{"compound": "thermal ALD of Rh on Rh(211) from Rh(acac)3, then O2, then H2", "system": "doses: 10 Pa for 2 s then 100 Pa for 10 s then 100 Pa for 10 s, with 5 s purges, acac: acetylacetonate", "method": "a mean-field microkinetic model on RPBE//rev-vdW-DF2 (worse than guessing on published processes)", "remark": "this model missed its lab check; every site acts as a step edge in the model; the model has no sink for the precursor's carbon, so any that stays limits growth; saturation is unsure, as dense layers rebuild the surface; etching; that may be false, as this functional puts deposition too far uphill; the outcome rests on a by-product's vapour pressure, which is very unsure; etching may be this functional's error", "net number of Rh atoms deposited per unit area per cycle at 400 °C [atoms/nm²]": -1.9}